First-principles data

compound, space group, case, functional, result
C2 O1 Ti6, "P42/mnm, no. 136", -, r2SCAN meta-GGA, "ρ(300 K) for 8 nm × 8 nm wire (r2SCAN, SOC-corrected where applicable) 37.7 micro-ohm cm; Drude relaxation time at 300 K (r2SCAN, with any spin-orbit correction) 12.9 fs; Ziman resistivity ρe-ph at T = 77 K (r²SCAN plus SOC correction, if any) 2.96 micro-ohm cm; ħω_p (r2SCAN, incl. any SOC correction) 3.09 eV; phonon-limited TCR at 300 K (r2SCAN, including any SOC correction) 0.434 % per K; ratio of worst-direction to best-direction resistivity in r2SCAN, after any SOC correction 1.84"
yttrium pyrogermanate, "P-1, no. 2", -, r2SCAN meta-GGA, heat of formation -2.79 eV per atom
Ni2 Pr1 Sn2(105) surface, "I4/mmm, no. 139", spin-paired calculation, r2SCAN+rVV10, E_vac − EF 3.77 eV
Sb, Im-3m, -, "Meep, on r2SCAN+rVV10", photomask dense-line image contrast 93.0 %; mask ΔBF between two pitches 17.6 nm
N3 Sc2 Zr1, "Immm, no. 71", -, DFT (PBEsol), room-temperature resistivity 10.4 micro-ohm cm
Se3 Sr1, "Pc, no. 7", -, r2SCAN+rVV10, shear modulus G 14 GPa; Young's modulus 37 GPa
silicon dioxide, "P212121, no. 19", -, r2SCAN meta-GGA, magnetic moment per atom 0.00 μ_B/atom
Bi2 Pb1 Se4, "R-3m, no. 166", -, "AMSET without the carriers' screening of phonons (r2SCAN's bands fitted to HSE06's, with spin-orbit coupling)", "AMSET-calculated electron mobility μe at 600 K 165 cm²/Vs; (S²σ)_max (n-type, T = 600 K, AMSET) 3.1 μW/(cm K²); AMSET-predicted Seebeck coefficient α at 600 K for 10¹⁹ cm⁻³ electron doping -128 uV/K; maximum n-type thermoelectric figure of merit at 600 K for an assumed κL 0.14; AMSET electron mobility along the second-best axis at 600 K 216 cm²/Vs; polar optical phonon scattering rate of electrons in the pure crystal at 600 K 79.7 per ps"